Calculated properties

Task: estimate the rev-vdW-DF2 result for the reaction NiCp(NO)* → Ni(NO)* + (Cp)* on Al-terminated NiAl(100) (remark: this method missed its lab check; an adsorbate's ring lies on the surface, and has nearly left its metal; it probably has a faster way to split; no saddle, and the path may rise further).
Answer: energy barrier of the proposed pathway from the adsorbed reactant 0.28 eV

Task: estimate the optB88-vdW//rev-vdW-DF2 result for CH₃C(ads) → CH₃(ads) + C(ads) on mixed-terminated (Si/Ti) Ti₅Si₃(0001) (remark: the same calculation in rev-vdW-DF2 missed its lab check; the program warned about an electronic state; the barrier may be far too high, as the top wasn't joined to the reactant; no saddle, as the path falls straight to the products).
Answer: energy barrier of the proposed pathway from the adsorbed reactant 0.98 eV

Task: estimate the RPBE//rev-vdW-DF2 result for the reaction Hf(NH2)CpCl2* → Hf(HCl)Cp(NH)Cl* on Hf/N-terminated HfN(100) (remark: probably too high; no saddle, and the path may rise further; the top lies below the separated reactants or products).
Answer: energy barrier of the proposed pathway from the adsorbed reactant 2.55 eV

Task: estimate the r²SCAN+rVV10//rev-vdW-DF2 result for AlH₃(N(CH₃)₃)* dissociation to AlH₃* and N(CH₃)₃* on a ruthenium (0001) surface precovered with 13.8 Al nm⁻² (A = 1.02 nm²) (remark: the same calculation in rev-vdW-DF2 missed its lab check on clean surfaces' barriers; an adsorbed state may be short-lived; the surface itself rearranges; no saddle, as the path falls straight to the products; the top lies below the separated reactants or products).
Answer: energy barrier of the proposed pathway from the adsorbed reactant -0.17 eV